Computed values

DFT-PBEsol run on ordered In0.25Sc0.25Al0.5N (space group P3m1) finished: static εr = 11.3